DFT results

At the r2SCAN+rVV10 level, the tetragonal (P42/nmc) phase of Hf0.5Zr0.5O2 doped with Sc on 12.5% of cation sites, with 3.12% of the O sites vacant for charge compensation (clamped to the polar phase's (111) plane at -2% biaxial strain, in its own lowest orientation, one quasi-random Hf14Zr14Sc4O62 cell) shows a crystal volume per cation-sublattice site of 32.66 Å^3 and a mean in-plane stress (tensile positive) of -3.3 GPa.
At the r2SCAN+rVV10 level, Y-doped polar orthorhombic ZrO2 (Pca2₁) with Y on 12.5% of cation sites and charge-compensating vacancies on 3.12% of O sites (stress-free, one quasi-random Zr28Y4O62 cell) (remark: a more distorted form of the stress-free polar phase is lower) shows a crystal volume per cation-sublattice site of 34.72 Å^3 and a mean anion polar displacement (fluorite reference) of 0.242 Å.